First-principles data

triclinic ordered Ta0.25Nb0.75As0.5P0.5 in P1, W_{Nb} (next to 2 As and 4 P), 1 of 9 replaced
functional: r2SCAN meta-GGA
substitution energy E_sub: 1.50 eV

(1 0 1)-oriented tetragonal Sn4CuCo surface in P4/mmm, 14.4 Å thick film
functional: DFT (PBEsol)
γ_surf: 0.68 J/m^2

monoclinic Al2Ti in C2/m, Cd_{Ti}, 1 of 18 replaced
functional: PET-OMat-S (machine-learned potential)
substitution energy E_sub: 2.23 eV

La5AgS8 in I-4, neutral S vacancy (site 1 of 2), 28-atom cell, from the pure elements
functional: BLYP
remark: doubtful: it includes the strain energy of another functional's geometry
E_f: 2.14 eV